Q: What does r2SCAN give for Pa2PN5 (C2/c)?
A: The heat of formation is -1.50 eV per atom.